{"formula": "epsilon-TiO", "case": "In dopant on a Ti site (InTi) (6-fold site), 1 out of 18", "xc": "OFR2", "remark": "doubtful: it includes the strain energy of another functional's geometry", "substitution energy E_sub [eV]": 5.25}
{"formula": "monoclinic InGa₂AlP₄ (indium gallium aluminum phosphide)", "sg": "Pm", "case": "Zn dopant on an In site (ZnIn), 1 out of 4", "xc": "PET-MAD-S 1.6 (machine-learned potential)", "substitution energy E_sub [eV]": 0.09}
{"formula": "cubic intermetallic Cr₃Ir", "sg": "Pm-3n", "case": "Pt dopant on an Ir site (PtIr), 1 out of 8", "xc": "r²SCAN", "substitution energy E_sub [eV]": 0.28}
{"formula": "wollastonite-type CaGeO₃", "case": "Si dopant on a Ge site (SiGe) (site 2 of 3), 1 out of 6", "xc": "HSE06", "substitution energy E_sub [eV]": -3.70}